| Compound | Space group | Method | ΔH_f [eV/atom] |
|---|---|---|---|
| trigonal Fe5Co4Si3 | P3m1 | r²SCAN | -0.36 |
| orthorhombic K2PdH3 | Cmcm | r²SCAN+rVV10 | -0.26 |
| hexagonal ReOs3 | P6_3/mmc | r²SCAN | -0.09 |
| tetragonal Mg2Rh5SiB2 | P4/mbm | r²SCAN | -0.75 |
| K2AgBi | P63/mmc | r²SCAN+rVV10 | -0.33 |
| orthorhombic MgPdAs | Pnma | r²SCAN | -0.57 |
| tetragonal LuRh2Sn | I4/mmm | GGA-PBEsol | -0.84 |
| trigonal Hg6GeSe | P3m1 | r²SCAN+rVV10 | 0.03 |
| monoclinic K2BeTiO4 | P2_1 | r²SCAN | -2.69 |
| cubic Li2NiOsH6 | Fm-3m | r²SCAN | -0.16 |
| orthorhombic NaAlTe2 | Fdd2 | r²SCAN+rVV10 | -0.81 |
| tetragonal LaOsPtSi2 | I-4m2 | r²SCAN+rVV10 | -0.94 |